Simulation summary

Task: estimate the TASK result for near-interfacial O_i defect in an a-La$_{2}$O$_{3}$/a-SiO$_{2}$ stack (interface 1, 4.4 Å inside the a-La$_{2}$O$_{3}$, the +2 charge state binding to 2 La and 1 Si, the -2 state to 2 La and 1 Si) (remark: one site in one model; the defect moves or rebonds away from this site; its depth differs with its charge; the same calculation in HSE06 missed its lab check).
Answer: thermodynamic transition level ε(+2/0) relative to the valence band maximum of amorphous La$_{2}$O$_{3}$ 0.57 eV